| formula | space group | system | theory | mean distance to the closest neighbouring atom [Å] | height difference between the highest and lowest nuclei in the film [Å] | shortest interatomic distance [Å] |
|---|---|---|---|---|---|---|
| ilmenite-type MgGeO3 | R-3 | (0001) surface, 18.6 Å film | PBE | 1.918 | 16.74 | 1.866 |